At the DFT (PBEsol) level, Al₄NbY (#216) shows a ΔEf of -0.39 eV/atom. According to r2SCAN+rVV10, CsPbInCl6 (P312) (-2.4% uniaxial strain along [11-20], other dimensions held) has a calculated Eg (direct) of 4.028 eV.